Simulation summary

We ran r²SCAN with spin–orbit coupling on electrons in Zr$_{3}$WN$_{6}$ (space group Cmc2$_{1}$) and found that its thermoelectric power at 300 K and a carrier density of 1e+18 cm⁻³ is -566 μV K⁻¹, its thermoelectric power at 300 K and a carrier density of 1e+19 cm⁻³ is -369 μV K⁻¹, its thermoelectric power at 300 K and a carrier density of 1e+20 cm⁻³ is -184 μV K⁻¹ and its thermoelectric power at 300 K and a carrier density of 1e+21 cm⁻³ is -64 μV K⁻¹.
When holes in Sr$_{4}$Bi$_{2}$O (space group P2$_{1}$/m) is calculated with HSE06 with spin–orbit coupling, the thermoelectric power at 300 K and a carrier density of 1e+18 cm⁻³ is 300 μV K⁻¹, the thermoelectric power at 300 K and a carrier density of 1e+19 cm⁻³ is 158 μV K⁻¹, the thermoelectric power at 300 K and a carrier density of 1e+20 cm⁻³ is 77 μV K⁻¹ and the thermoelectric power at 300 K and a carrier density of 1e+21 cm⁻³ is 26 μV K⁻¹.
When electrons as charge carriers in orthorhombic RbLiB₂H₈ (space group Cmc2₁) is calculated with HSE06 with spin–orbit coupling, the thermoelectric power at 300 K and a carrier density of 1e+18 cm⁻³ is -444 μV K⁻¹, the thermoelectric power at 300 K and a carrier density of 1e+19 cm⁻³ is -250 μV K⁻¹ and the thermoelectric power at 300 K and a carrier density of 1e+20 cm⁻³ is -89 μV K⁻¹.
When electrons in Na$_{2}$CuAs (space group Cmcm) is calculated with r²SCAN with spin–orbit coupling (remark: The undoped crystal's own electrons and holes change the coefficient by 10 μV/K or more up to 10¹⁸ per cm³ at 900 K, and the second set's often at heavier doping and lower temperature too. Those values hang on the gap, and on giving electrons and holes the same relaxation time. r2SCAN usually makes a gap too narrow. HSE06 gives these bands a gap of 1.27 eV), the thermoelectric power at 300 K and a carrier density of 1e+18 cm⁻³ is -412 μV K⁻¹, the thermoelectric power at 300 K and a carrier density of 1e+19 cm⁻³ is -226 μV K⁻¹, the thermoelectric power at 300 K and a carrier density of 1e+20 cm⁻³ is -103 μV K⁻¹ and the thermoelectric power at 300 K and a carrier density of 1e+21 cm⁻³ is -35 μV K⁻¹.
When electrons in Li$_{2}$BaSi (space group Pmmn) is calculated with HSE06 with spin–orbit coupling, the thermoelectric power at 300 K and a carrier density of 1e+18 cm⁻³ is 21 μV K⁻¹, the thermoelectric power at 300 K and a carrier density of 1e+19 cm⁻³ is 16 μV K⁻¹, the thermoelectric power at 300 K and a carrier density of 1e+20 cm⁻³ is -39 μV K⁻¹ and the thermoelectric power at 300 K and a carrier density of 1e+21 cm⁻³ is -18 μV K⁻¹.
We ran r²SCAN with spin–orbit coupling on holes in Dy2CdGe2 (space group P4/mbm) (remark: The undoped crystal's own electrons and holes change the coefficient by 10 μV/K or more up to 10²¹ per cm³ at 300 K, up to 10²¹ at 600 K and up to 10²¹ at 900 K, and the second set's often at heavier doping and lower temperature too. Those values hang on the overlap, and on giving electrons and holes the same relaxation time. r2SCAN can close a real gap. In the DFT code and without spin-orbit coupling, HSE06 gives these bands no gap) and found that its thermoelectric power at 300 K and a carrier density of 1e+18 cm⁻³ is 0 μV K⁻¹, its thermoelectric power at 300 K and a carrier density of 1e+19 cm⁻³ is 0 μV K⁻¹, its thermoelectric power at 300 K and a carrier density of 1e+20 cm⁻³ is 0 μV K⁻¹ and its thermoelectric power at 300 K and a carrier density of 1e+21 cm⁻³ is 0 μV K⁻¹.
We ran HSE06 with spin–orbit coupling on holes in La4TiO4Se4 (space group C2/m) and found that its thermoelectric power at 300 K and a carrier density of 1e+18 cm⁻³ is 617 μV K⁻¹, its thermoelectric power at 300 K and a carrier density of 1e+19 cm⁻³ is 420 μV K⁻¹, its thermoelectric power at 300 K and a carrier density of 1e+20 cm⁻³ is 235 μV K⁻¹ and its thermoelectric power at 300 K and a carrier density of 1e+21 cm⁻³ is 69 μV K⁻¹.
We ran HSE06 with spin–orbit coupling on electrons in Mg$_{3}$Nb$_{2}$O$_{8}$ (space group C2/m) and found that its thermoelectric power at 300 K and a carrier density of 1e+18 cm⁻³ is -666 μV K⁻¹, its thermoelectric power at 300 K and a carrier density of 1e+19 cm⁻³ is -469 μV K⁻¹, its thermoelectric power at 300 K and a carrier density of 1e+20 cm⁻³ is -280 μV K⁻¹ and its thermoelectric power at 300 K and a carrier density of 1e+21 cm⁻³ is -133 μV K⁻¹.
We ran r²SCAN with spin–orbit coupling on electrons in SnP$_{3}$ (space group R$\bar{3}$m) (remark: The undoped crystal's own electrons and holes change the coefficient by 10 μV/K or more up to 10²¹ per cm³ at 300 K, up to 10²¹ at 600 K and up to 10²¹ at 900 K, and the second set's often at heavier doping and lower temperature too. Those values, of which some even have their sign reversed, hang on the overlap, and on giving electrons and holes the same relaxation time. r2SCAN can close a real gap. HSE06 gives these bands no gap) and found that its thermoelectric power at 300 K and a carrier density of 1e+18 cm⁻³ is 3 μV K⁻¹, its thermoelectric power at 300 K and a carrier density of 1e+19 cm⁻³ is 3 μV K⁻¹, its thermoelectric power at 300 K and a carrier density of 1e+20 cm⁻³ is 3 μV K⁻¹ and its thermoelectric power at 300 K and a carrier density of 1e+21 cm⁻³ is 4 μV K⁻¹.
We ran r²SCAN with spin–orbit coupling on holes in wolframite-type GaTaO$_{4}$ and found that its thermoelectric power at 300 K and a carrier density of 1e+18 cm⁻³ is 762 μV K⁻¹, its thermoelectric power at 300 K and a carrier density of 1e+19 cm⁻³ is 564 μV K⁻¹, its thermoelectric power at 300 K and a carrier density of 1e+20 cm⁻³ is 368 μV K⁻¹ and its thermoelectric power at 300 K and a carrier density of 1e+21 cm⁻³ is 186 μV K⁻¹.
We ran HSE06 with spin–orbit coupling on holes in SrAl$_{2}$O(BO$_{3}$)$_{2}$ (space group R$\bar{3}$c) (remark: The holes are so heavy that they may hop rather than move in bands, which the calculation assumes) and found that its thermoelectric power at 300 K and a carrier density of 1e+18 cm⁻³ is 790 μV K⁻¹, its thermoelectric power at 300 K and a carrier density of 1e+19 cm⁻³ is 592 μV K⁻¹, its thermoelectric power at 300 K and a carrier density of 1e+20 cm⁻³ is 394 μV K⁻¹ and its thermoelectric power at 300 K and a carrier density of 1e+21 cm⁻³ is 200 μV K⁻¹.
When holes in Ag$_{2}$CdSiSe$_{3}$S (space group Cm) is calculated with r²SCAN with spin–orbit coupling (remark: The undoped crystal's own electrons and holes change the coefficient by 10 μV/K or more up to 10¹⁸ per cm³ at 900 K, and the second set's often at heavier doping and lower temperature too. Those values hang on the gap, and on giving electrons and holes the same relaxation time. r2SCAN usually makes a gap too narrow. HSE06 gives these bands a gap of 1.51 eV), the thermoelectric power at 300 K and a carrier density of 1e+18 cm⁻³ is 532 μV K⁻¹, the thermoelectric power at 300 K and a carrier density of 1e+19 cm⁻³ is 337 μV K⁻¹, the thermoelectric power at 300 K and a carrier density of 1e+20 cm⁻³ is 162 μV K⁻¹ and the thermoelectric power at 300 K and a carrier density of 1e+21 cm⁻³ is 60 μV K⁻¹.